First-principles data

Q: What does revTPSS give for a neutral Ga monovacancy in Ca2AuGa (P4/mmm, no. 123) (32-atom cell)?
A: The density of states within about 0.4 eV of the Fermi level is 0.585 states/eV per atom.